Calculated properties

compound  symmetry  system  functional  density of states within about 0.2 eV of the Fermi level [states/eV per atom]  spin polarisation near the Fermi level [%]  largest spin moment on one atom [μB]
TaMnMoP3  R3  on the lattice of TaWMoP3  AM05  0.743  19.47  1.945